La2AgCu(110) (space group P4/mmm), thickness t = 13.1 Å; DFT (PBEsol); work function 2.9 eV
LaMnAl3 (space group Pm-3m), neutral Al-on-La antisite, 40-atom cell; hybrid DFT (HSE06); density of states within about 0.4 eV of the Fermi level 0.285 states/eV per atom